DFT results

According to DFT-r2SCAN, polar Pca2₁ HfO₂ with anion-site N at 3.12% and charge-compensating O vacancies at 1.56% of the O sites ((001) film at 0% biaxial strain, Hf32O61N2 cell, single domain, axis 1 the long one and 3 along the polarization as counted from fluorite) (remark: not checked against measurements) has an elastic constant C11 of 392 GPa, an elastic constant C22 of 411 GPa, an elastic constant C33 of 418 GPa, an elastic constant C23 of 136 GPa, an elastic constant C13 of 115 GPa and an elastic constant C12 of 150 GPa. At the DFT-r2SCAN level, Pca2₁ ZrO₂ with 12.5% Y on cation sites, compensated by vacancies on 3.12% of O sites ((001) film at -2% biaxial strain, one quasi-random Zr28Y4O62 cell, single domain, axis 1 the long one and 3 along the polarization as counted from fluorite) (remark: not checked against measurements; a more distorted form of the stress-free polar phase is lower; linear only in small strains) shows an elastic constant C11 of 351 GPa, an elastic constant C22 of 380 GPa, an elastic constant C33 of 408 GPa, an elastic constant C23 of 154 GPa, an elastic constant C13 of 121 GPa and an elastic constant C12 of 186 GPa. According to DFT-r2SCAN, polar o-phase Hf₀.₅Zr₀.₅O₂ (Pca21, No. 29) with Se at an anion-site fraction of 1.56% (stress-free, one quasi-random Hf16Zr16O63Se cell, single domain, axis 1 the long one and 3 along the polarization as counted from fluorite) (remark: not checked against measurements) has an elastic constant C11 of 364 GPa, an elastic constant C22 of 387 GPa, an elastic constant C33 of 378 GPa, an elastic constant C23 of 127 GPa, an elastic constant C13 of 106 GPa and an elastic constant C12 of 140 GPa.